DFT results

* MnV4Se8 (space group F-43m): r2SCAN rms atomic displacement of manganese per Cartesian direction at 298 K 0.093 Å, rms atomic displacement of vanadium per Cartesian direction at 298 K 0.085 Å, rms atomic displacement of selenium per Cartesian direction at 298 K 0.089 Å
* Ba3FeRhO6 (space group R-3c): r²SCAN+U rms atomic displacement of barium per Cartesian direction at 298 K 0.079 Å, rms atomic displacement of iron per Cartesian direction at 298 K 0.070 Å, rms atomic displacement of rhodium per Cartesian direction at 298 K 0.060 Å, rms atomic displacement of oxygen per Cartesian direction at 298 K 0.086 Å
* Ca3NF3 (space group Pm-3m): r2SCAN rms atomic displacement of calcium per Cartesian direction at 298 K 0.081 Å, rms atomic displacement of nitrogen per Cartesian direction at 298 K 0.074 Å, rms atomic displacement of fluorine per Cartesian direction at 298 K 0.110 Å
* CsBe4(BO3)3 (space group Pnma): r2SCAN rms atomic displacement of cesium per Cartesian direction at 298 K 0.118 Å, rms atomic displacement of beryllium per Cartesian direction at 298 K 0.076 Å, rms atomic displacement of boron per Cartesian direction at 298 K 0.072 Å, rms atomic displacement of oxygen per Cartesian direction at 298 K 0.082 Å